According to PBEsol on r2SCAN+rVV10 geometries, the 180° polarization domain wall on the (010) plane of orthorhombic Hf<sub>0.125</sub>Zr<sub>0.875</sub>O<sub>2</sub> (space group No. 29, Pca2_1) (tetragonal component switched, polar layers matched across the boundary, locally orthorhombic Pbca, one sample of random alloy disorder on 168 sites) (remark: not checked against measurements) has a wall energy of -17 mJ/m².